Calculated properties

r2SCAN+rVV10 gives a surface Cu atom (bonded to O; 2.8 Å below the adsorbate-free surface's top heavy atom) beside reacted Si2Cl6 (split into Cl4Si2 (on Cu and O) and 2 × Cl (on Cu)) on pristine Cu<sub>2</sub>O(111) (adsorbate coverage of 0.81 per nm²) (remark: another termination may be more stable; the surface is metastable, as it has a lower form; other products may be lower) a Cu-O bond distance of 1.97 Å.